[DFT-HSE06] diamond cubic elemental silicon in Fd-3m, Au–Te defect pair (Au_Si–Te_Si), net charge 0, electron spin 1/2, roughly Cs local symmetry: net spin on all the Au atoms = 0.19 electrons, net spin on all the Si atoms = 0.80 electrons, net spin on all the Te atoms = 0.01 electrons